Ba2ZrGeO6 (P4/mmm) / HSE06 / V/N 13 Å^3/atom
BaLuTe$_{2}$ (R$\bar{3}$m) / MACE-MPA-0 (machine-learned potential) / lowest zone-centre optic mode frequency (negative when imaginary) 63.87 cm-1
PdZrF$_{6}$ (R$\bar{3}$) / PBEsol / unit-cell parameter a 5.801 Å / unit cell dimension c 14.37 Å / mass density 3.708 g/cm³ / mean nearest-neighbor separation 2.023 Å
ordered BeHgSe$_{1.5}$S$_{0.5}$ (Pm) / PBEsol / reciprocal of the direction-averaged inverse hole effective mass 0.258 m_e / arithmetic mean of the Voigt and Reuss shear moduli 27.72 GPa / Young's modulus E in the Hill approximation 72.86 GPa / highest zone-center phonon frequency of the computed cell 551.9 cm-1 / Hill-averaged Poisson ratio 0.314 / speed of sound (longitudinal, polycrystalline) 3.903 km/s
VNbMoP$_{3}$ (R3), (0001) biaxial strain, ε = +1.6% / LDA / V/N 14 Å^3/atom
ZrAuCu$_{4}$ (F$\bar{4}$3m) / PET-OMat-S (machine-learned potential) / V/N 14 Å^3/atom
KNa$_{2}$Hg$_{3}$SbP (R3m), cell parameters taken from KNa$_{2}$Au$_{3}$SbP / rev-vdW-DF2 / density of states within about 0.2 eV of the Fermi energy 0.630 states/eV per atom
Zr$_{2}$Pt$_{2}$GeC (R3m) / PBEsol / lowest zone-centre optic mode frequency (negative when imaginary) 42.02 cm-1
ScCoC$_{2}$ (Amm2) / optB88-vdW / V/N 11 Å^3/atom
TiWCrC3 (P3m1) / r2SCAN / E$_{form}$ -0.3 eV atom⁻¹
K3RbI4 (Cmmm) / DD-RSH-CAM / theoretical smallest valence-to-conduction band gap at the same k-point 6.573 eV
Lu$_{3}$AuO$_{6}$ (P$\bar{1}$) / HSE06 / theoretical energy band gap 3.6 eV
Ti2TaNbC4 (P2/m) / PBEsol / lowest zone-centre optic mode frequency (negative when imaginary) 166.0 cm-1 / λ 0.497 / electronic mean free path at T = 300 K 6.615 nm
Ti$_{2}$Ge (I4/mmm) / mBEEF / density of states within about 0.2 eV of the Fermi energy 0.655 states/eV per atom / average Fermi velocity 2.323 10⁵ m/s
InGa$_{3}$Al$_{2}$Sb$_{6}$ (Pmm2) / PBEsol / lowest zone-centre optic mode frequency (negative when imaginary) 35.68 cm-1 / average κ$_{L}$ at 300 K 14.21 W/mK / orientation-averaged phonon thermal conductivity at 300 K for isotopically pure material 14.34 W/mK
Sb₂SSeTe (P2₁/m), biaxially strained by +1% in the (010) plane / HSE06+D3(BJ) / theoretical smallest valence-to-conduction band gap at the same k-point 0.463 eV / strain energy per atom 1.160 meV atom⁻¹ / mean in-plane stress (negative in compression) 0.637 GPa
CsLiSe (P-6m2) / r2SCAN / effective mass of electrons 0.33 m_e
CuNCO (Cmcm) / HSE06+D3(BJ) / theoretical smallest valence-to-conduction band gap at the same k-point 3.499 eV / reciprocal of the direction-averaged inverse hole effective mass 1.148 m_e / arithmetic mean of the Voigt and Reuss shear moduli 13.41 GPa / Young's modulus E in the Hill approximation 33.95 GPa / Hill-averaged Poisson ratio 0.266
LiCdPTe$_{4}$ (I$\bar{4}$), under uniaxial strain of -2.4% in the [110] direction / optB88-vdW / V/N 34 Å^3/atom
CdSrMgMoO$_{6}$ (F$\bar{4}$3m) / r2SCAN / E$_{form}$ -2.3 eV atom⁻¹
LiIrSe2 (R-3m) / PBEsol / elastic modulus C$_{13}$ 35.51 GPa / elastic modulus C$_{33}$ 56.35 GPa / elastic modulus C$_{44}$ 14.62 GPa / Hill-averaged Poisson ratio 0.312 / speed of sound (longitudinal, polycrystalline) 3.419 km/s / speed of sound (shear waves, polycrystal) 1.789 km/s
RbNaCaH4 (I4mm) / GW (G₀W₀@HSE06) / theoretical energy band gap 6.0 eV
Al$_{5}$Si (P$\bar{6}$2m) / PBEsol / e-ph resistivity at 300 K (I ∥ ab) 6.172 μΩ cm / c-axis electron-phonon resistivity at 300 K 5.687 μΩ cm / λ 0.800 / electronic mean free path at T = 300 K 9.006 nm
ordered AlSi$_{0.75}$Ge$_{0.25}$P (Cm) / r2SCAN / mass density 2.591 g/cm³ / mean nearest-neighbor separation 2.352 Å / unit-cell parameter a 19.32 Å / b-axis length 3.874 Å / unit cell dimension c 6.702 Å / conventional unit cell angle β 96.63 deg